hybrid DFT (HSE06) gives Cd$_3$Mg$_2$S$_3$Te$_2$ in R3m, #160 a lowest optical phonon frequency at Γ (imaginary shown as negative) of 26.63 1/cm.